First-principles data

Formula	Space group	System	Theory	Remark	Result
non-crystalline In–Ga–Zn oxide with [In]:[Ga]:[Zn] = 3:1:1	-	O atom (bonded to 4 In; 3.37 Å from the defect) at an O vacancy (charge +2; the missing O was bonded to 4 In; nearest metals In at 2.4 Å, Ga at 2.4 Å, In at 2.6 Å, In at 2.7 Å and In at 2.7 Å)	r2SCAN	such values missed their lab check; a learned potential made the glass; the structure isn't a minimum in HSE06	C_Q (e²qQ/h) of ¹⁷O -2.69 MHz; EFG asymmetry parameter η 0.38
fluorine substituting for oxygen in amorphous indium gallium zinc oxide (In:Ga:Zn = 1:1:2)	-	at an O site originally bonded to Ga at 1.90 Å, Zn at 2.08 Å, In at 2.09 Å, Zn at 2.25 Å	DD-PBE0	a learned potential made the glass; not checked against measurements; one site in one model; the ion has left its site, so it's more like an interstitial near a neutral vacancy; includes a lasting rearrangement of the glass	E_CBM - E(−/+) 0.17 eV
amorphous SiOCN (hydrogen content 11 at.%, cell composition Si₄₀O₄₀N₁₈C₁₀H₁₄)	-	one Ar atom, at one cell's bottleneck, in a ring of 9 Si, 6 N and 3 O atoms, centred 1.59 Å from the nearest atom of the undisturbed glass, closest contact Ar to H 2.31 Å, at the transition state	r2SCAN+rVV10	the glass is a bond-switching model	highest harmonic vibrational wavenumber of the guest in the rigid glass 230 cm⁻¹; 2nd highest harmonic eigenfrequency of the guest with the glass immobilised 160 cm⁻¹
reaction Mo(NH2)(Cp)* + H* → Mo(NH2)* + CpH* on Mo/N-terminated β-Mo2N(001)	-	-	RPBE//rev-vdW-DF2	this method puts whole depositions too far uphill	ΔrE for separately adsorbed species 1.04 eV
Pca2₁ Hf₀.₅Zr₀.₅O₂ with 12.5% Cr on cation sites, compensated by vacancies on 3.12% of O sites	-	stress-free, one quasi-random Hf14Zr14Cr4O62 cell, single domain, axis 1 the long one and 3 along the polarization as counted from fluorite	r2SCAN+rVV10	not checked against measurements	piezoelectric strain constant d33 -5.1 pm/V; piezoelectric strain constant d31 -2.5 pm/V; piezoelectric strain constant d32 -1.3 pm/V; piezoelectric strain constant d15 -2.5 pm/V; piezoelectric strain constant d24 5.7 pm/V; d33,f (clamped film, along c) -6.23 pm/V
gaseous MoO2F2	-	10 Pa in 100 Pa of N2	PBE0-D3(BJ)	not checked against measurements	log10 of the thermodynamic equilibrium fraction of formula units found as monomers at T = 100 °C 0.0; log10 of the thermodynamic equilibrium fraction of formula units found as monomers at T = 200 °C 0.0; log10 of the thermodynamic equilibrium fraction of formula units found as monomers at T = 300 °C 0.0; log10 of the thermodynamic equilibrium fraction of formula units found as monomers at T = 400 °C 0.0
amorphous Ga-Zn oxide (Ga:Zn = 1:1)	-	O atom (bonded to 2 Ga and 1 Zn; 2.49 Å from the defect) at interstitial H (charge -1; as H on metal; nearest metals Zn at 1.6 Å, Ga at 2.2 Å, Ga at 2.4 Å, Ga at 2.9 Å and Ga at 3.0 Å)	HSE06 on r2SCAN geometries	such values missed their lab check; a learned potential made the glass; usually not the lowest form at this charge	C_Q (e²qQ/h) of ¹⁷O 5.10 MHz
neutral Ni atom interacting with a neutral Se atom in vacuum	-	lowest electronic state found, spin-unrestricted	scalar-relativistic r2SCAN	-	number of spin-up minus spin-down electrons with the atoms 0.6 Å apart 0.00; number of spin-up minus spin-down electrons with the atoms 0.7 Å apart 0.00; number of spin-up minus spin-down electrons with the atoms 0.8 Å apart 0.00; number of spin-up minus spin-down electrons with the atoms 0.9 Å apart 0.00; number of spin-up minus spin-down electrons with the atoms 1 Å apart 0.00; number of spin-up minus spin-down electrons with the atoms 1.1 Å apart 2
first-order saddle point along the gas-phase silylation pathway from MoCl₅ + SiH₂Cl₂ to Mo(SiHCl₂)Cl₄ + HCl	-	doublet path	ωB97X-V	-	r_Mo–Cl (breaking bond) 2.63 Å; Mayer bond order of the breaking Mo–Cl bond 0.63; r_H–Si (breaking bond) 1.76 Å; Mayer bond order of the breaking H–Si bond 0.26; incipient Mo–Si bond distance 2.85 Å; Mayer's bond order for the nascent molybdenum-silicon bond 0.56
a-HfO₂ with an OH site density of 6.7 sites/nm²	-	HfCl4 adsorbed on a full inhibitor layer of 2,2,6,6-tetramethyl-3,5-heptanedione (enol) (bound by Hthd + OH* → C11H19O2* + H2O; 1.7 per nm²), less one molecule per cell,, 1.19 nm² cell	ωB97M-V//r2SCAN+rVV10	not checked against measurements; one patch of a glass that a learned potential made	non-dissociative adsorption energy (negative if bound) -2.96 eV
In₃Pd₂	No. 164	r2SCAN structure	r2SCAN + SOC + Boltzmann transport with a constant relaxation time	the same calculation in r2SCAN missed its lab check on Hall coefficients for a constant mean free path	ordinary low-field Hall coefficient RH for B ∥ a at 295 K (negative for electrons) 2.50 ×10⁻¹⁰ m³/C; low-field ordinary Hall coeff. (295 K, B ∥ c, n-type negative) 3.69 ×10⁻¹⁰ m³/C; ordinary Hall effect (OHE) coefficient averaged over orientations at 295 K (weak field, negative for electrons) 2.90 ×10⁻¹⁰ m³/C
the gas-phase reaction SiCl(CH3)3 + Si(OH)(OSiH3)3 → Si(CH3)3(OSi(OSiH3)3) + HCl	-	second reactant: a molecular model of a lone silanol; surface modeled: silica	PBE0-D3(BJ)//ωB97X-D3(BJ)	not checked against measurements	ΔH‡ (298 K, singlet path, vs. separated reactants) 95.3 kJ/mol